First-principles data

| crystal | symmetry | case | theory | HSE06 adsorption energy of H [eV] | OH adsorption energy (HSE06) [eV] | HSE06 adsorption energy of H relative to that of OH [eV] |
|---|---|---|---|---|---|---|
| Pd₈Zr₂₇N₂₄ | No. 155 | (0001) surface plane | the study of adsorption in HSE06 (starting from r2SCAN's structures) | -0.26 | 1.19 | -1.45 |